Simulation summary

At the DFT-PBE level, ZnV2Se4 (Fd-3m, #227) shows a net magnetic moment of 0.6 μB per atom.

According to DFT-PBEsol, Co2PtPd (Cmmm, #65) (+2% axial strain in the [001] direction) has a net magnetic moment of 1.2 μB per atom.